Q: What does PET-OMat-S (machine-learned potential) give for Co7NiSi8 (space group R3) (-1.5% biaxial strain in the (0001) plane)?
A: The strain energy is 6.779 meV atom⁻¹ and the mean in-plane normal stress in the tension-positive convention is -6.659 GPa.

Q: What does PET-OMat-S (machine-learned potential) give for AgAlTe2 (silver aluminum telluride) (space group P-3m1, trigonal) (-1.5% equibiaxial strain in (0001))?
A: The strain energy is 2.908 meV atom⁻¹ and the mean in-plane normal stress in the tension-positive convention is -1.242 GPa.

Task: estimate the PET-OMat-S (machine-learned potential) result for MgNiCr4O8 (magnesium nickel chromium oxide) (space group F-43m, cubic) (+1.2% equibiaxial strain in (111)).
Answer: strain energy 3.032 meV atom⁻¹ and mean in-plane normal stress in the tension-positive convention 3.649 GPa

Q: What does PET-OMAD-S (machine-learned potential) give for Na2CaSnO4 (space group C2/m) (+0.8% biaxial strain in the (010) plane)?
A: The strain energy is 0.816 meV atom⁻¹ and the mean in-plane normal stress in the tension-positive convention is 1.278 GPa.

Task: estimate the PET-MAD-S 1.6 (machine-learned potential) result for GaAl4P2Sb3 (space group R3m, rhombohedral) (-1.5% equibiaxial strain in (10-10)).
Answer: strain energy 4.638 meV atom⁻¹ and mean in-plane normal stress in the tension-positive convention -1.931 GPa

Q: What does PET-MAD-S 1.6 (machine-learned potential) give for C15 TaV2 (uniaxial strain ∥ [001]: -1.5%)?
A: The strain energy is 2.590 meV atom⁻¹ and the stress along the uniaxial loading direction (positive for tension) is -3.620 GPa.

Q: What does DFT-PBE give for rhombohedral CsGeCl3 (space group R3m) (+1.5% uniaxial strain along [1-100], other dimensions held)?
A: The strain energy is 0.177 meV atom⁻¹ and the stress along the uniaxial loading direction (positive for tension) is 0.226 GPa.

Task: estimate the Tersoff (force field) result for BeO (space group F-43m) (+0.8% biaxial strain in the (111) plane).
Answer: strain energy 1.592 meV atom⁻¹ and mean in-plane normal stress in the tension-positive convention 4.242 GPa